Simulation summary

BaMg$_7$Zn$_5$ (Imm2, no. 44); r2SCAN; formation energy -0.12 eV per atom
CsTcF5 (Imma); HSE06; computed band gap 3.54 eV
Ti8PdSn2 (C2/m); r2SCAN; elastic constant (C11) 190 GPa; elastic constant (C12) 85.2 GPa; elastic constant (C13) 66.4 GPa; elastic constant (C22) 206 GPa; elastic constant (C23) 94.8 GPa; elastic constant (C33) 168 GPa
Na$_3$Co(CO$_3$)$_2$Cl (Fd$\bar{3}$, no. 203); HSE06; computed band gap 4.47 eV
Tl$_2$CdInCl$_5$ (Immm, no. 71); r²SCAN+rVV10; formation energy -1.18 eV per atom
K2Ag2F5 (C2/m); r2SCAN; nearest neighbours (Ag–F) 2.11 Å; nearest neighbours (K–F) 2.57 Å
Sc3PdGa2 (P4/mmm); r2SCAN; shear modulus 42.7 GPa; Young's modulus 112 GPa; Poisson ratio 0.30; density 5.72 g/cm³; hydrostatic bulk modulus 95.0 GPa; universal anisotropy index 1.1
Ti$_6$NiPd$_5$ (C2/m, no. 12); r2SCAN; mean Bader basin volume (Ti) 10.7 Å³; mean Bader basin volume (Ni) 16.4 Å³; mean Bader basin volume (Pd) 20.0 Å³
TiAl$_2$Si (I4/mmm, no. 139); r2SCAN; colour CIELAB (L*) 80; colour CIELAB (a*) 2; colour CIELAB (b*) 0.00; colour CIELAB (C*) 2
RbBaHgBr$_5$ (C2/c, no. 15); r²SCAN+rVV10; volume 40.5 Å³ per atom
NbMn$_4$Zn (F$\bar{4}$3m, no. 216); r2SCAN; formation energy 0.07 eV per atom
PdPt$_6$B$_3$ (P1, no. 1); r2SCAN; reflectance (450 nm) 52 %; reflectance (550 nm) 54 %; reflectance (633 nm) 56 %; reflectance (650 nm) 57 %
KTl$_2$GaCl$_6$ (P$\bar{3}$m1, no. 164); r²SCAN+rVV10; energy above hull 65 meV/atom; cohesive energy 3.15 eV/atom; density 3.86 g/cm³; formation energy with spin-orbit coupling -1.457 eV/atom
CaMnN$_3$ (Cmcm, no. 63); r2SCAN; resistivity times mean free path along worst axis 147 ×10⁻¹⁶ Ω m²
CoNi3 (P4/nmm); r2SCAN; shear modulus 109 GPa; Young's modulus 281 GPa; Poisson ratio 0.29; density 9.22 g/cm³; hydrostatic bulk modulus 219 GPa; universal anisotropy index 0.82
YSc$_2$N (R$\bar{3}$m, no. 166); r2SCAN; highest NQR line (N) 0.035 MHz